tetragonal GaRhSr in P4/nmm, #129 / r²SCAN (remark: without LO-TO splitting) / highest optical phonon frequency at Γ 228 1/cm
tetragonal Ti₂Ba₃S₆ in I4/mmm, #139, ε_biax = +1% in the (001) plane, all other strains zero / GGA-PBEsol (remark: without LO-TO splitting) / highest optical phonon frequency at Γ 389 1/cm
CsZnAs in C2/m, at 4 GPa / GGA-PBEsol (remark: without LO-TO splitting) / highest optical phonon frequency at Γ 282 1/cm
tetragonal Ag₄Zn₄Ge in I4/mmm, #139 / MACE-MPA-0 (machine-learned potential) (remark: without LO-TO splitting) / highest optical phonon frequency at Γ 146 1/cm
trigonal Al₆PAs₃Sb₂ in P3m1, #156 / r²SCAN (remark: without LO-TO splitting) / highest optical phonon frequency at Γ 437 1/cm
orthorhombic Ga₂B₃P₅ in Imm2, #44 / PET-OMAD-S (machine-learned potential) (remark: without LO-TO splitting) / highest optical phonon frequency at Γ 728 1/cm
tetragonal PtAg in P4/nmm, #129 / GGA-PBEsol (remark: without LO-TO splitting) / highest optical phonon frequency at Γ 189 1/cm
tetragonal Al₃BN₂P₂ in P4̄m2, #115 / PET-OMAD-S+D3(BJ) (machine-learned potential) (remark: without LO-TO splitting) / highest optical phonon frequency at Γ 733 1/cm
CsAg2Br3 in Immm / r²SCAN (remark: without LO-TO splitting) / highest optical phonon frequency at Γ 147 1/cm
orthorhombic Al₄Rh₃W in Pmmm, #47 / GGA-PBEsol (remark: without LO-TO splitting) / highest optical phonon frequency at Γ 413 1/cm
Heusler-type trimanganese silicide / GGA-PBEsol (remark: doubtful; without LO-TO splitting) / highest optical phonon frequency at Γ 366 1/cm
In4AlPSb4 in I-4m2 / GGA-PBEsol (remark: without LO-TO splitting) / highest optical phonon frequency at Γ 312 1/cm